| Compound | Space group | System | Theory | Remark | Result |
|---|---|---|---|---|---|
| dissociation of CH3C(CH3)N* into CH3C(CH2)N* and H* on Si-terminated hexagonal MoSi2(10-11) | - | - | r2SCAN+rVV10//rev-vdW-DF2 | not checked against measurements | reaction energy relative to isolated adsorbed species, without coadsorbate interactions 0.08 eV |
| first transition state in the aqueous cleavage of the Si-N bond of Si(NH2)2(OH)-NHSiH3 (a cluster model of silicon nitride) by H3PO4 with H3O⁺ | - | 3 further explicit waters, etchant at 1 mol/L, its parts already together, associative path; at this point: Si-O forms | B3LYP-D4/C-PCM | - | interatomic distance r(Si-N) for the bond to the departing group 1.678 Å; absolute value of the imaginary frequency 61 cm⁻¹; r(Si–O, forming) 2.845 Å; angle θ between the incipient bond and the bond to the leaving group (LG) 80 deg |
| Ge | - | substitutional selenium atom, neutral | hybrid DFT (HSE06) | rough, as its electronic state depends on the k-points; the force constants are rough | minimum principal value of the onsite force-constant tensor Φ_ii of the selenium atom 5.5 eV/Å²; on-site force constant of Se along the intermediate principal axis 5.5 eV/Å²; on-site spring constant k_max of selenium in the direction of greatest stiffness 6.6 eV/Å² |
| CaZn2 | P63/mmc | r2SCAN structure | DFT (r2SCAN) | - | areal ballistic conductance for transport normal to the (0001) plane 0.469 ×10¹⁵ S/m²; areal ballistic conductance for transport normal to the (10-10) plane 0.467 ×10¹⁵ S/m²; areal ballistic conductance for transport normal to the (11-20) plane 0.492 ×10¹⁵ S/m²; areal ballistic conductance for transport normal to the (10-11) plane 0.505 ×10¹⁵ S/m² |
| an O vacancy with added H near the interface of amorphous Al2O3 on amorphous In3GaZn2O8 | - | 0.6 Å into the amorphous In3GaZn2O8 from interface 2 | HISS | one site in one model; shallow levels aren't counted; the passivant doesn't stay bonded at the defect | stable charge state at the VBM of amorphous In3GaZn2O8 3 e; thermodynamically stable charge state for E_F at the a-In3GaZn2O8 CBM 1 e |
| Si0.5Ge0.5(100) 2×1 with a single Cl bonded to each dimer atom | - | etch step (*Ge)(*GeCl)(*Si)SiCl + HCl(g) → (*GeCl)(*Si)SiCl2 + *GeH (HCl breaking the Si-Ge back bond), 1.22 nm² cell | rev-vdW-DF2//r2SCAN+rVV10 | r2SCAN+rVV10 missed its lab check on barriers; one random arrangement of the alloy | intrinsic barrier from the adsorbed state 1.51 eV; relative energy of the transition state, with the separated reactants as zero 1.36 eV; reverse reaction barrier 1.09 eV; overall barrier (largest rise from any state to a later one) 1.51 eV |
| alpha-Al2O3 | R-3c | iridium interstitial defect, net spin 0 μB at charge +3 and 1 μB at charge +2, in a metastable form at charge +3 | HSE06 + one-dimensional multiphonon theory | the same atoms are lower as another defect; from an extrapolated curve; other routes probably dominate; such values missed their lab check badly, and real capture can be far faster | electron capture cross section by direct multiphonon emission at room temperature for the defect in charge state +3 1.7e-17 cm²; electron capture cross section by direct multiphonon emission at 150 K for the defect in charge state +3 1.8e-17 cm²; electron capture cross section by direct multiphonon emission at 450 K for the defect in charge state +3 3.4e-17 cm²; C_n (300 K, direct multiphonon capture, defect charge q = +3 before capture) 3.1e-10 cm³/s; E_σ for electron capture near 300 K, initial charge state q = +3 0.03 eV |
| bare TiN(100) surface | - | Mo(C6H6)2 adsorbed on a full inhibitor layer of butanethiol (bound by BuSH → C4H9S* + ½ H2; 5.6 per nm²), less one molecule per cell,, 1.78 nm² cell | r2SCAN+rVV10 | the reference layer relaxed to a lower form | minimum molecule–inhibitor H–H distance 2.17 Å; Δz of the precursor's Mo from the undisturbed layer's top heavy atom, positive above it 2.4 Å; net molecular charge in the adsorbed state (Bader partitioning) 0.19 e |